compound; space group; theory; result; observed
niobium monoselenide; Pnma, #62; r2SCAN+rVV10; "density 7.75 g/cm3; decomposition energy (negative if stable) 77 meV per atom; E_coh per atom 5.57 eV per atom; N(EF) 0.34 per eV per atom"; -
Al4 Bi4 Sc1; P1, #1; r2SCAN+rVV10; "density 7.20 g/cm3; decomposition energy (negative if stable) 78 meV per atom; E_coh per atom 3.40 eV per atom; N(EF) 0.29 per eV per atom"; -
Sr2LaCoO5; Pna21; r2SCAN+U; "maximum local magnetic moment 2.77 μB; volume magnetization μ0M 0.00 T; energy of the lowest non-ferromagnetic order relative to the ferromagnetic state -6 meV per magnetic atom"; -
Mg1 Se3 Zr1; R-3, #148; r2SCAN+rVV10; mean atomic volume 24.0 Å³/atom; -
Mo1 O7 Ta2; P4/mmm, #123; r2SCAN+U+rVV10; E_f -2.62 eV per atom; -
Ba2 F6 Yb1; Cmce, #64; DFT-r2SCAN; mean atomic volume 17.9 Å³/atom; -
columbite-type nickel(II) metavanadate; Pbcn, #60; PBEsol+DMFT at 600 K, paramagnetic; "highest DMFT-calculated instantaneous local moment along the quantization axis 1.86 μB; largest screened local moment along one axis from paramagnetic DMFT 1.80 μB; PM-phase electronic gap within DMFT 2.4 eV"; -
O4 Sc3; P2/c, #13; DFT-r2SCAN; magnetic moment 0.00 μB/atom; -
Ba2 O6 Pt1 Si1; P-3m1, #164; DFT-r2SCAN; magnetic moment 0.00 μB/atom; -
Nb1 O5 V1; Cm, #8; DFT-r2SCAN; mean atomic volume 13.1 Å³/atom; -
Fe2 Mn1 Pd1; P4/mmm, #123; DFT-r2SCAN; mean atomic volume 13.5 Å³/atom; -
Mg2 Ni6 Si5; Pm-3, #200; DFT-r2SCAN; E_f -0.47 eV per atom; -
C1 Os1 Re4; P-3m1, #164; DFT-r2SCAN; E_f -0.05 eV per atom; -
Al2 Mn2 Si4 W1; I4/mmm, #139; DFT-r2SCAN; "shear elastic modulus 163 GPa; E 382 GPa"; -
Sn2GeSi; P4/nmm; DFT-r2SCAN; E_f 0.33 eV per atom; -
Co2 Pd1 S4; Imma, #74; DFT-r2SCAN; "density 5.23 g/cm3; decomposition energy (negative if stable) 66 meV per atom; E_coh per atom 4.06 eV per atom; N(EF) 0.32 per eV per atom"; -
Au1 Mn1 Nb1 Si1 Sn1; Cmc2_1, #36; DFT-r2SCAN; E_f -0.25 eV per atom; -
copper aluminium disulphide; Pmc2_1, #26; DFT-r2SCAN; theoretical energy gap 2.13 eV; CuAlS2 (chalcopyrite, I-42d): band gap 3.49 eV
Br1 H1 O1 Sn1; P2_12_12_1, #19; r2SCAN+rVV10; magnetic moment 0.00 μB/atom; -
Hg3 S2 Se1; Cc, #9; HSEsol; E_f -0.28 eV per atom; -
Ga2 Hf1 S6 Zn1; C2/m, #12; DFT-r2SCAN; magnetic moment 0.00 μB/atom; -
Al1 As1 O6 Zn2; P-31m, #162; r2SCAN+rVV10; mean atomic volume 10.8 Å³/atom; -
magnesium chromate(VI); Cmcm, #63; DFT-r2SCAN; "density 3.23 g/cm3; decomposition energy (negative if stable) -81 meV per atom; E_coh per atom 5.02 eV per atom"; -
O4 V3; Fmmm, #69; r2SCAN+U; magnetic moment 0.00 μB/atom; -